First-principles data

Crystal	Case	Theory	Remark	Vacuum level (VL) shift due to the adsorbate, referenced to the adsorbate-free surface [eV]
hydroxylated m-ZrO2(-111) slab with 4.5 bridge-bonded OH per nm² of surface	reacted SOCl2 (split into OS (on O and Zr), HCl (with H from the slab, on Zr) and Cl (on Zr)), at a coverage of 0.75/nm²	r2SCAN on r2SCAN+rVV10 geometries	other products may be lower	0.71